DFT results

- Cd3Hg3S4Te2 [P3m1]: MACE-MPA-0 (machine-learned potential) formation energy -0.35 eV per atom
- tetragonal BiGaO2S [P4mm]: PBEsol+D3(BJ) formation energy -1.35 eV per atom
- monoclinic Ca2Co2N3 [C2/m]: GGA-PBEsol formation energy -0.54 eV per atom
- orthorhombic PdAu5Ag4 [Cmmm]: GGA-PBEsol formation energy -0.06 eV per atom
- monoclinic C2N2S4 [P21/c]: optB86b-vdW (remark: doubtful: it includes the strain energy of another functional's geometry) formation energy 0.29 eV per atom
- tetragonal V2AuAl [I4/mmm]: rSCAN formation energy -0.29 eV per atom
- monoclinic ZrPd3Ge4 [Pm]: GGA-PBEsol formation energy -0.44 eV per atom
- monoclinic Cs2BaZn2S4 [C2/m]: GGA-PBEsol formation energy -1.26 eV per atom
- rhombohedral KMg2Zn2Bi3 [R-3m]: PET-MAD-S 1.6 (machine-learned potential) formation energy -0.30 eV per atom
- monoclinic Ag2ZnGeSe2Te2 [C2]: BEEF-vdW formation energy -0.22 eV per atom
- trigonal W3PtS6Se2 [P3m1]: MACE-MPA-0 (machine-learned potential) (remark: doubtful: it includes the strain energy of another functional's geometry) formation energy -0.38 eV per atom
- YInS3 [Cmc21]: LDA formation energy -1.42 eV per atom